First-principles data

PBEsol+D3(BJ) predicts that orthorhombic InSbS3 (Cmc2_1) (+2.4% [010] uniaxial strain) has a cell volume per atom of 22.5 Å³ per atom.
DFT (r2SCAN) gives BaPdH6 (R-3m) (remark: without LO-TO splitting) a highest Γ-point phonon frequency of 2016 cm^-1.
DFT (r2SCAN) gives monoclinic ScBiO4 (P2/c) a cell volume per atom of 12.6 Å³ per atom.
DFT (PBEsol) gives trigonal BaBeAsH (P3m1) a Hill-averaged shear modulus GH of 44.81 GPa, a VRH Young's modulus of 107.3 GPa, a stiffness matrix element C11 of 126.3 GPa, a stiffness matrix element C12 of 23.96 GPa and a stiffness matrix element C13 of 33.72 GPa.